Computed values

film of F-43m CdSe(111)A on R-3m Cs2O(0001) by r2SCAN+rVV10 → work of separation 0.369 J/m², shortest distance across 3.93 Å, interface dipole 1.49 eV
film of P-3m1 BaMg2Sb2(0001) on F-43m GaAs(100), fit 3 by r2SCAN+rVV10 → work of separation 0.986 J/m², shortest distance across 2.55 Å, interface dipole -1.07 eV
Pnma CaZrO3(001)/Pnma YScO3(001) interface by r2SCAN+rVV10 with HSE06 band edges → valence offset (film less substrate) -0.522 eV, conduction offset (film less substrate) -1.19 eV
AlNi on amorphous Al2O3 by r2SCAN (remark: a learned potential made the glass) → work function of the parted electrode 4.27 eV, unrelaxed work of separation 1.44 J/m²
Cmc21 BaZnF4(010) on I-42d CuInSe2(110) by r2SCAN+rVV10 with HSE06 band edges → valence offset (film less substrate) -4.39 eV, conduction offset (film less substrate) 2.04 eV
Fd-3m Ti2C(100) on P63/mmc Os(10-10) by r2SCAN+rVV10 → work of separation 4.71 J/m², shortest distance across 2.06 Å, contact potential -1.20 eV
Pbca HfO2(010)/P-3m1 Ge2Sb2Te5(0001) interface by r2SCAN+rVV10 with HSE06 band edges → valence offset (film less substrate) -3.45 eV, conduction offset (film less substrate) 2.23 eV
Pnma BaBr2(100) on F-43m BN(100) by r2SCAN+rVV10 → shortest distance across 2.12 Å
I41/amd YSi2(101)/P-3m1 BaMg2P2(0001), fit 3 by r2SCAN+rVV10 with HSE06 band edges (remark: this method failed a lab check: a barrier's change between two metals on one substrate) → electron barrier 0.351 eV, hole barrier 1.41 eV
film of Pm-3m CsPbBr3(110) on F-43m NbRuSb(110) by r2SCAN+rVV10 → work of separation 1.13 J/m², shortest distance across 2.58 Å, interface dipole 0.557 eV
Fm-3m Co(100)/Pa-3 SrN2O6(100), fit 2 by r2SCAN+rVV10 with HSE06 band edges (remark: this method failed a lab check: a barrier's change between two metals on one substrate) → electron barrier 0.722 eV, hole barrier 5.06 eV
tetragonal Cd2TeSe [P-4m2, #115] by r2SCAN+rVV10 → formation energy -0.6 eV/atom